Simulation summary

| crystal | space group | case | theory | remark | result |
|---|---|---|---|---|---|
| bare Ru(0001) | - | Si atom (bonded to 3 Ru of the surface) of reacted SiI4 (split into Si (on Ru) and 4 × I (on Ru)), coverage 0.99 per nm² | PBEsol ΔSCF on r2SCAN+rVV10 geometries | not checked against measurements; other products may be lower | XPS chemical shift of Si 2p3/2 vs. Si bonded to 4 I in SiI4(g) (adsorbate-free surface work function added) -4.77 eV |
| ScAl7N8 | Cm | interstitial C, an ordered alloy, in the growth that favours it most, with chemical potentials relative to the elements of 0 eV for C | r2SCAN with HSE06 band edges | a lower state may be missing; an unsure finite-size correction; not checked against measurements | charge-state +4 formation energy (E_F at the VB maximum) -2.09 eV; charge-state +3 formation energy (E_F at the VB maximum) -1.06 eV; charge-state -4 formation energy (E_F at the VB maximum) 24.35 eV |
| reaction Mn(OAc)2(g) → Mn(OAc)(g) + OAc(g) | - | - | r2SCAN-D4//ωB97X-D3(BJ) | not checked against measurements | 0 K bond dissociation energy 4.44 eV |
| wurtzite AlN with Ga on 33.3% of the cation sites | - | stress-free, one quasi-random Al32Ga16N48 cell, uniform polarization reversal through the layered hexagonal structure | r²SCAN | not checked against measurements | ferroelectric switching barrier 357.4 meV per formula unit; E_reversed − E_initial (dopants fixed in place) 0.0 meV per formula unit |